Computed values

Titanium-site indium (InTi) in B11 AuTi (1 in every 16 substituted) was studied in HSE06, where its ΔE_sub equals 1.03 eV. The (110) surface of Pt3Ag5 in P4/mmm (9.9 Å film) was studied in HSE06, where its workfunction equals 4.65 eV. The (010) face of ordered Cd0.75Zn0.25S0.75Se0.25 in Cm (8.1 Å slab) was studied in HISS (remark: doubtful: it includes the strain energy of another functional's geometry), where its γ_surf equals 0.35 J/m2. Within MACE-MPA-0 (machine-learned potential), Mo2Ta2W5 in Immm is found to have a cell volume per atom of 16.4 A^3/atom. Scandium-site platinum (PtSc) in wolframite-type TaScO4 (1 in every 4 substituted) was studied in mBEEF (remark: doubtful: it includes the strain energy of another functional's geometry), where its ΔE_sub equals 10.11 eV. Within HSE06, the (001) face of BeRbF3 in P212121 (18.8 Å slab) is found to have a γ_surf of 0.14 J/m2. Within r2SCAN, AlCoIrTi in P4mm is found to have a density of states N(E) averaged over approximately E_F ± 0.4 eV of 0.726 states/eV per atom. The neutral indium vacancy (VIn) (next to 4 Sb) in In3NSb2 in I-4m2 (supercell size: 30 atoms) was studied in r2SCAN, where its average outward displacement of the defect's nearest neighbors equals -0.498 Å and its max. displacement of host atoms equals 0.608 Å. Neutral antisite indium on the gallium sublattice (InGa) (site 2 of 2) in Al3Ga2In2P7 in P1 (relative to the pure elements, supercell of 28 atoms) was studied in TM (remark: doubtful: it includes the strain energy of another functional's geometry), where its formation energy E_f equals 0.36 eV. HfSiO4 in I41/amd was studied in PBEsol (remark: doubtful), where its electron effective mass m* equals 3.10 mₑ. Within r2SCAN, chromium-site vanadium in ordered Hf0.5Zr0.5Cr2 in F-43m (1 in every 16 substituted) is found to have a density of states N(E) averaged over approximately E_F ± 0.4 eV of 0.766 states/eV per atom. Within v2-sregTM, an isolated sheet of ordered ScSbSe1.5Te1.5 (remark: doubtful) is found to have an ionisation energy of 5.06 eV. ordered Hf0.875Zr0.125Si in Cm was studied in r2SCAN, where its E_form equals -0.87 eV/atom. Within PBEsol, oxygen-site sulfur (SO) (next to 1 Fe) in FeNaK2O3 in Cmme (1 in every 12 substituted) is found to have a total spin magnetic moment of the cell of 0.000 μB and a maximum spin magnetic moment on a single atom of 3.394 μB. The (110) face of AlMn2Ti in Fm-3m (8.3 Å slab) was studied in PBEsol+DMFT, where its maximum PM-phase persistent d-shell moment equals 2.840 μB and its maximum instantaneous local moment of a d shell equals 3.180 μB. Within HSE06, gallium-site aluminum (AlGa) (4-fold site) in Ga4FeSr in Pmma (1 in every 16 substituted) is found to have a density of states N(E) averaged over approximately E_F ± 0.4 eV of 0.291 states/eV per atom, a spin polarization near the Fermi level of -19.37 % and a maximum spin magnetic moment on a single atom of 2.537 μB. Within r2SCAN, arsenic-site selenium (SeAs) in IrAsTe in P213 (1 in every 8 substituted) is found to have a cell parameter a of 6.212 Å, an average distance from the dopant site to its 4 nearest neighbors of 2.591 Å and a relative change in volume per atom of 0.387 %. Within r2SCAN, the (101) face of Sn2Ta in I4/mcm (6.5 Å slab) (remark: doubtful: the cells may differ in a second way, such as a distortion that only some of them made, so their differences needn't come from the stated change) is found to have a workfunction of 4.25 eV. Within MS0, lanthanum-site strontium (SrLa) in Al5AuPtLa in Imm2 (1 in every 4 substituted) (remark: doubtful: it includes the strain energy of another functional's geometry) is found to have a ΔE_sub of 0.67 eV. A (11-20) film of PdNi (about 8 Å thick, with Pt for the outermost Pd) was studied in HSE06, where its net spin moment equals 0.69 Bohr magnetons per atom. Within LDA+U, vanadium-site tin (Sn(V)) in palmierite-type V2Sr3O8 (with 12.5% tin) (remark: doubtful: the cell's symmetry or starting geometry may have kept it from a lower structure) is found to have a maximum spin magnetic moment on a single atom of 0.328 μB. The (100) face of MoYO3 in Pnma (11.8 Å slab) was studied in HSE12s (remark: not the ground state), where its ionisation energy equals 3.73 eV. Within r2SCAN+SOC, Cs2Rb2HgBi2 in R-3m is found to have a direction-averaged hole mass m_h (harmonic mean) of 1.273 mₑ. An isolated sheet of Ga2Mg2S2Se3 in P-3m1 (1-layer) was studied in HISS, where its electron effective mass m* equals 0.16 mₑ.